compound & symmetry & method & result \\
\hline
tetragonal InRh$_2$Zr & I4/mmm & DFT-r2SCAN & elastic stiffness constant C$_{11}$ 253 GPa; elastic stiffness constant C$_{12}$ 139 GPa; elastic stiffness constant C$_{13}$ 153 GPa; elastic stiffness constant C$_{33}$ 251 GPa; elastic stiffness constant C$_{44}$ 90.5 GPa; elastic stiffness constant C$_{66}$ 112 GPa \\
monoclinic P$_6$Pu$_5$U & C2/m & DFT-r2SCAN & V/N 24 A^3/atom \\
Rh2PdSn2 & P4/mbm & DFT-r2SCAN & electric field gradient V$_{zz}$ at Sn -10.7 ×10²¹ V/m²; tin electric field gradient (EFG) asymmetry parameter 0.73 \\
trigonal Cr$_3$I$_7$Te & P3m1 & r2SCAN+U+rVV10 & electric field gradient V$_{zz}$ at Cr -1.35 ×10²¹ V/m²; chromium electric field gradient (EFG) asymmetry parameter 0.07; magnitude of C$_Q$(Cr) 4.89 MHz; highest pure quadrupole resonance frequency of chromium 2.45 MHz; electric field gradient V$_{zz}$ at Te -6.53 ×10²¹ V/m²; tellurium electric field gradient (EFG) asymmetry parameter 0.00 \\
PbPuV2O8 & C2/m & r2SCAN+U & electric field gradient V$_{zz}$ at Pb 13.5 ×10²¹ V/m²; lead electric field gradient (EFG) asymmetry parameter 0.99; electric field gradient V$_{zz}$ at V 2.28 ×10²¹ V/m²; vanadium electric field gradient (EFG) asymmetry parameter 0.55; magnitude of C$_Q$(V) 2.87 MHz; highest pure quadrupole resonance frequency of vanadium 0.595 MHz \\
trigonal As$_2$Mg$_3$ & - & DFT-r2SCAN & nearest-neighbour Mg–As distance 2.60 angstrom \\
Cs2Pb3S4 & C2/c & r2SCAN+rVV10 & energy above the hull (EAH) 64 meV per atom; atomisation energy per atom 3.41 eV atom⁻¹; density ρ 5.64 g/cm^3; energy of formation including the spin-orbit interaction -0.779 eV atom⁻¹ \\
tetragonal AgAu$_4$Ba$_2$Si$_3$ & P-4m2 & DFT-r2SCAN & electron occupation of the 3p subshell per silicon atom 3.3; band center ε_3p − E$_F$ of occupied Si states -2.98 eV \\
GaInO$_3$ II & - & r2SCAN shifted to the HSE06 gap & threshold energy for direct absorption of 1 per micrometer 3.54 eV; calculated E$_{onset}$ − E$_g$ 0.26 eV; threshold energy for direct absorption of 10 per micrometer 4.55 eV; optical absorption coefficient for vertical transitions at a wavelength of 589 nm 0.00 per μm; maximum theoretical PV efficiency for a 0.5-micrometer-thick absorber (direct absorption only) 0.9 % \\
Sc3Pd2Ga9 & Immm & DFT-r2SCAN & average Bader charge of Sc 1.51 e; average Bader charge of Pd -0.86 e; average Bader charge of Ga -0.31 e \\
CaMn2C2 & Fddd & DFT-r2SCAN & average Bader volume of Ca 12.4 Å³; average Bader volume of Mn 10.3 Å³; average Bader volume of C 13.8 Å³ \\
orthorhombic Gd$_3$NOTe$_2$ & Pnma & r2SCAN shifted to the HSE06 gap & calculated E$_{onset}$ − E$_g$ 0.00 eV; threshold energy for direct absorption of 10 per micrometer 2.98 eV; optical absorption coefficient for vertical transitions at a wavelength of 589 nm 3.8 per μm; maximum theoretical PV efficiency for a 0.5-micrometer-thick absorber (direct absorption only) 27.6 % \\
rhombohedral Li$_3$Se$_8$U$_3$V & R-3m & DFT-HSE06 & calculated energy gap 0.7 eV \\
rhombohedral BrN$_2$Sr$_4$ & R-3m & r2SCAN+rVV10 & electron occupation of the 2p subshell per nitrogen atom 4.9; band center ε_2p − E$_F$ of occupied N states -1.75 eV; electron occupation of the 4p subshell per bromine atom 5.7; band center ε_4p − E$_F$ of occupied Br states -5.60 eV \\
orthorhombic LaRh$_5$ & Imma & DFT-r2SCAN & closest Rh–Rh contact distance 2.60 angstrom; nearest-neighbour La–Rh distance 2.97 angstrom \\
C14H12Cl2N2O & P-1 & r2SCAN+rVV10 & elastic stiffness constant C$_{45}$ 2.6 GPa; elastic stiffness constant C$_{46}$ 0.3 GPa; elastic stiffness constant C$_{56}$ 0.6 GPa \\
trigonal CdCe$_6$S$_{14}$Si$_2$ & P3 & r2SCAN shifted to the HSE06 gap & calculated E$_{onset}$ − E$_g$ 0.08 eV; threshold energy for direct absorption of 10 per micrometer 4.30 eV; optical absorption coefficient for vertical transitions at a wavelength of 589 nm 0.00 per μm; maximum theoretical PV efficiency for a 0.5-micrometer-thick absorber (direct absorption only) 5.8 % \\
monoclinic Ir$_4$La$_7$Pd & Cm & DFT-r2SCAN & elastic stiffness constant C$_{46}$ 1.1 GPa \\
tetragonal B$_2$FeIr$_5$Mg$_2$ & P4/mbm & DFT-r2SCAN & modulus of rigidity (G) 121 GPa; elastic modulus 311 GPa; Poisson's ratio 0.28; density ρ 14.1 g/cm^3; modulus of hydrostatic compression 238 GPa; universal anisotropy index A^U 0.09 \\
rhombohedral Br$_2$HSc & R3m & r2SCAN+rVV10 shifted to the HSE06 gap & threshold energy for direct absorption of 1 per micrometer 3.71 eV; calculated E$_{onset}$ − E$_g$ 0.18 eV; threshold energy for direct absorption of 10 per micrometer 3.84 eV; optical absorption coefficient for vertical transitions at a wavelength of 589 nm 0.00 per μm; maximum theoretical PV efficiency for a 0.5-micrometer-thick absorber (direct absorption only) 0.5 % \\
tetragonal As$_3$LiPd$_4$Sr$_2$ & P-4m2 & DFT-r2SCAN & average Bader volume of Li 3.5 Å³; average Bader volume of Sr 18.3 Å³; average Bader volume of Pd 22.2 Å³; average Bader volume of As 21.8 Å³ \\
rhombohedral Al$_2$Ba$_2$CaPt$_7$ & R-3m & DFT-r2SCAN & ε″ (interband, 3 eV) 9.8; ε″ (interband, 5 eV) 6.2 \\
Sc6IrO12 & R-3 & DFT-HSE06 & calculated energy gap 2.1 eV \\
monoclinic Ac$_2$As$_2$N$_2$U & C2/m & DFT-r2SCAN & hole effective mass at 8° from the c axis 0.78 m0; m$_h$* (∥ b) 4.6 m0; effective mass of holes at 8° to the bc-plane normal 5.0 m0 \\